Within optB88-vdW on rev-vdW-DF2 geometries, an ordered monolayer of the amine C4H11N (R-NH2 → RNH2*, R = butyl) on unmodified rhodium (111) (1-molecule cell, 5.36 molecules/nm²) (remark: not checked against measurements; noisy by about 0.05 eV) is found to have a φ (uncoated substrate) of 5.46 eV.
An ordered monolayer of the amine C6H7N (R-NH2 → RNH2*, R = phenyl) on unmodified palladium (111) (2-molecule cell, 4.36 molecules/nm²) was studied in r2SCAN+rVV10 on rev-vdW-DF2 geometries (remark: not checked against measurements; r2SCAN+rVV10's magnetism here may be an artefact), where its φ (uncoated substrate) equals 5.34 eV.